Calculated properties

- C1 Fe3 Mg1 in Pm-3m: r2SCAN meta-GGA (remark: doubtful) polycrystalline longitudinal sound velocity 5.819 km/s, speed of sound (shear waves, polycrystal) 2.589 km/s, Debye temperature from elastic constants 382.0 K
- C4 Mo2 Ta1 W1 in P3m1: DFT (PBEsol) (remark: without LO-TO splitting) maximum zone-center phonon frequency (no LO-TO splitting) 742 cm^-1
- In1 Pd3(0001) slab in P63/mmc, film thickness 6.8 Å: DFT-LDA (remark: doubtful) DOS within ~0.2 eV of E_F 0.797 states/eV per atom
- Ba2 Ca1 In2 Sb4(010) slab in C2/m, film thickness 10.2 Å: rev-vdW-DF2 (remark: doubtful: it includes the strain energy of another functional's geometry) surface energy σ 0.62 J m-2
- Ba3 Mn2 O9 W1 in P-3m1, neutral Li(i) center, 30-atom supercell: r2SCAN meta-GGA maximum displacement of a host atom from its unrelaxed position 0.395 Å
- GaGeSe in R-3m: DFT-LDA G_VRH 22.52 GPa, Young's modulus (Voigt–Reuss–Hill average) 56.81 GPa, single-crystal elastic constant C11 112.4 GPa, single-crystal elastic constant C12 30.66 GPa, single-crystal elastic constant C13 15.10 GPa, single-crystal elastic constant C33 47.19 GPa
- L10 PdCd: r2SCAN meta-GGA DOS within ~0.2 eV of E_F 0.246 states/eV per atom, average Fermi velocity 11.23 10⁵ m/s
- Sc2SeS in P63/mmc, (11-20) surface, 7.3 Å film: r2SCAN meta-GGA work function 3.10 eV
- Mo1 Ru2 in C2/m: r²SCAN+SOC DOS within ~0.2 eV of E_F 0.786 states/eV per atom
- In1 Sc1 Se3 Zn1(010) slab in P21/m, film thickness 5.8 Å: HSE06 hybrid DFT (remark: doubtful: it includes the strain energy of another functional's geometry) surface energy σ 0.46 J m-2
- Ir2 Rh1(001) slab in Immm, film thickness 16.2 Å: HSE06 hybrid DFT DOS within ~0.2 eV of E_F 0.920 states/eV per atom
- Co1 Ga1 Ni1 Sc1 in F-43m, neutral Sc(Co) center, 32-atom supercell: HISS DOS within ~0.4 eV of E_F 0.269 states/eV per atom, spin polarization near the Fermi level 40.42 %, net spin magnetic moment per cell 9.084 Bohr magnetons, maximum spin magnetic moment on a single atom 1.687 Bohr magnetons